Calculated properties

wurtzite BeO, scandium incorporated on the beryllium sublattice by r2SCAN with HSE06 band edges (remark: such peaks were too low in GaN; this method missed its lab check on levels) → emission peak if radiative (hole capture at charge 0) 5.84 eV
tetragonal ordered Ga₀.₅Al₀.₅Sb (P4̄m2, #115), zinc interstitial defect, alloy with ordered site occupancies by r2SCAN+rVV10 (remark: a lower state may be missing) → unpaired electrons (charge +2) 0.0, unpaired electrons (charge +1) 1, unpaired electrons (charge 0) 0.0
fragmentation of an isolated BCl₂(NiPr₂) molecule into BCl₂⁻ and NiPr₂ upon electron attachment by r2SCAN-D4//ωB97X-D3(BJ) (remark: not checked against measurements) → thermochemical threshold energy at 0 K 3.70 eV
N₂O* dissociation to N₂* + O* on CO/Ir(111) with 7.8 CO species/nm², A = 1.03 nm² by harmonic transition-state theory on r2SCAN+rVV10//rev-vdW-DF2 (remark: the same calculation in rev-vdW-DF2 missed its lab check on clean surfaces' barriers; the layer rearranges into a higher form than its reference, and a lower one may exist) → log10 of the forward rate constant in s⁻¹ (200 °C) 12.6, log10 of the forward rate constant in s⁻¹ (300 °C) 12.7, log10 of the forward rate constant in s⁻¹ (400 °C) 12.7
an extra Sc atom in fluorosilicate glass (SiOF) with 7% F, charge +1, Fermi level at mid-gap, mean over cells' lowest sites by r2SCAN+rVV10 on r2SCAN geometries (remark: not checked against measurements; the glass is a bond-switching model) → solution energy (against bulk Sc) -0.95 eV, solution energy (against a free Sc atom) -5.15 eV
the third transition state in the aqueous cleavage of the Si-O bond of Si(OH)F2-OSiH3 (a cluster model of SiO2) by water, 1 further explicit water, in pure water, associative path; at this point: H transfer by ωB97M-V/SMD//B3LYP-D4 → Si-O Wiberg bond order (bond to the leaving group) 0.54, intrinsic atomic orbital charge on the central Si 1.96 e, intrinsic atomic orbital charge on the leaving O -0.91 e
Ru diffusion in fcc Rh along the Σ3 (111) symmetric tilt grain boundary with tilt axis [11̄0] by DFT-PBEsol (remark: the same calculation in r2SCAN missed its lab check; not relaxed in its magnetic state) → activation energy in the easiest direction minus the bulk's -0.52 eV, activation energy in the easiest direction minus the bulk's, plus the segregation energy -0.54 eV
β-Si₃N₄ (P6₃/m, #176), complex formed by hafnium incorporated on the silicon sublattice and magnesium incorporated on the silicon sublattice, total magnetization (μB): 1 for q = +1, 0 for q = 0, metastable minimum for q = 0 by DFT (r2SCAN) (remark: one charge would lose its carrier to a band; depends on the cell's size) → mass-weighted displacement ΔQ between the charge states (+1/0) 0.42 amu^½ Å, largest displacement of an atom between the charge states (+1/0) 0.04 Å